First-principles data

[HSE] SrLa2Ag (P4mm, no. 99), neutral La vacancy defect (Vac_La) (next to 4 Ag, 8 La and 1 Sr), vs. pure elements, 32 atoms/cell (remark: doubtful: it includes the strain energy of another functional's geometry): energy of formation = 1.3 eV
[vdW-DF2] CaZnAl (C2/m): density of states within about 0.4 eV of the Fermi energy = 0.498 states/eV per atom
[r²SCAN] Mg2CdHgSe4 (Cm): electron band mass = 0.15 m₀
[GGA-PBEsol] WAl5 (P6_322, no. 182), substitutional Ta impurity at the W site (Ta_W), site fraction 1/6: density of states within about 0.4 eV of the Fermi energy = 0.190 states/eV per atom
[r²SCAN] ordered Sn0.8Ge0.2Te (I4, no. 79): atomic volume = 32 Å^3/atom
[DFT-LDA] (110) CdSbO2Cl surface (P2_1/m, no. 11), slab thickness = 6.6 Å (remark: doubtful: it includes the strain energy of another functional's geometry): surface formation energy = 0.6 J/m2
[optB88-vdW] CaPd6Bi (P4/mmm, no. 123), substitutional Sr impurity at the Ca site (Sr_Ca), site fraction 1/4: density of states within about 0.4 eV of the Fermi energy = 0.516 states/eV per atom
[DFT-LDA] Mg4Co3RhSi2 (Amm2, no. 38): calculated band-gap energy = 0.0 eV